{"formula": "Ag4 In8 La1", "sg": "C2/m", "xc": "GGA-PBEsol", "E_form [eV atom⁻¹]": -0.18}
{"formula": "Mo1 N4 Sc3", "sg": "P2/c", "xc": "HSE", "remark": "doubtful: it includes the strain energy of another functional's geometry", "E_form [eV atom⁻¹]": -1.66}